compound, space group, functional, lowest optical phonon at the zone centre (negative if imaginary) [cm⁻¹]
Sc2TaNbO8, C2, MACE-MPA-0 (machine-learned potential), 110.7